Computed values

formula & space group & system & theory & remark & surface formation energy [J m-2] \\
\hline
D022-Ni$_3$Ti(1 0 0) & - & film 7.1 angstroms in thickness & MACE-MPA-0 (machine-learned potential) & - & 2.3 \\
CoH$_6$LiNa$_2$(11$\bar{2}$0) & P$\bar{3}$m1, no. 164 & film 5.0 angstroms in thickness & MACE-MPA-0 (machine-learned potential) & - & 0.4 \\
B-Ta2O5 & C2/c & (001) surface, 8.0 Å film & DFT-PBEsol & - & 1.6 \\
CoGeW(10$\bar{1}$0) & P$\bar{6}$2m, no. 189 & film 10.4 angstroms in thickness & HSE12s & doubtful: it includes the strain energy of another functional's geometry & 2.4 \\
AuAg5 & P4/mmm & (110) surface, 4.1 Å film & DFT-HSE06 & doubtful: it includes the strain energy of another functional's geometry & 0.9 \\
AlNiRh$_2$(1 1 0) & Fm$\bar{3}$m, no. 225 & film 8.3 angstroms in thickness & DFT-r2SCAN & - & 2.1 \\
AgBaF$_6$(0 1 0) & C2/m, no. 12 & film 3.8 angstroms in thickness & DFT (LDA) & doubtful & 0.4 \\
C$_4$NbTa$_2$W(1 1 0) & P4mm, no. 99 & film 4.4 angstroms in thickness & DFT-r2SCAN & - & 1.6 \\
Ge$_2$NiPd$_2$Ru(1 0 0) & P4$_2$/nmc, no. 137 & film 3.7 angstroms in thickness & DFT-r2SCAN & - & 1.6 \\
AlAsCaO(11$\bar{2}$0) & P6$_3$mc, no. 186 & film 5.8 angstroms in thickness & DFT-HSE06 & - & 0.9 \\
BiGaSr$_4$(0 0 1) & C2/c, no. 15 & film 12.3 angstroms in thickness & PET-MAD-S 1.6 (machine-learned potential) & - & 0.5 \\
Ir$_5$Rh$_4$(0 0 1) & Immm, no. 71 & film 5.7 angstroms in thickness & DFT-HSE06 & doubtful: it includes the strain energy of another functional's geometry & 3.2 \\
AuCaZn$_2$(0 1 0) & Cmcm, no. 63 & film 9.9 angstroms in thickness & DFT (LDA) & doubtful: it includes the strain energy of another functional's geometry & 0.9 \\
BaGaLiP$_2$(1 1 0) & C2/m, no. 12 & film 7.6 angstroms in thickness & r²SCAN+D3(BJ) & - & 1.1 \\
Sr2ZnPBi & Cmc21 & (100) surface, 8.8 Å film & DFT (LDA) & doubtful: it includes the strain energy of another functional's geometry & 0.7 \\
ordered Hf$_{0.5}$Zr$_{0.5}$O$_2$(1 1 0) & I4$_1$/amd, no. 141 & film 5.3 angstroms in thickness & DFT-PBEsol & - & 1.8 \\
CsPdRbSe$_2$(0 1 0) & Imm2, no. 44 & film 11.4 angstroms in thickness & r²SCAN+SOC & doubtful: it includes the strain energy of another functional's geometry & 0.4 \\
AlCu$_2$Ni(11$\bar{2}$0) & R3m, no. 160 & film 3.9 angstroms in thickness & PET-OMat-S (machine-learned potential) & - & 1.6 \\
CoSn2 & I4/mcm & (101) surface, 8.2 Å film & r²SCAN+rVV10 & doubtful: it includes the strain energy of another functional's geometry & 1.0 \\
ordered Sn$_{0.5}$Ge$_{0.5}$Se$_{0.5}$Te$_{0.5}$(0 1 0) & Cc, no. 9 & film 4.2 angstroms in thickness & DFT (LDA) & doubtful: it includes the strain energy of another functional's geometry & 0.4 \\
AgAlCu(1 0 0) & I4mm, no. 107 & film 7.8 angstroms in thickness & MACE-MPA-0 (machine-learned potential) & - & 1.2 \\
MoPd$_{12}$(0 0 1) & Im$\bar{3}$, no. 204 & film 7.3 angstroms in thickness & DFT-HSE06 & doubtful: it includes the strain energy of another functional's geometry & 1.6 \\
Cu$_4$Pt$_5$W(1 0 1) & P4/mmm, no. 123 & film 10.9 angstroms in thickness & DFT-HSE06 & doubtful: it includes the strain energy of another functional's geometry & 2.1 \\
ordered GaP$_{0.75}$Sb$_{0.25}$(0 1 0) & Cm, no. 8 & film 4.0 angstroms in thickness & DFT-PBEsol & - & 0.6 \\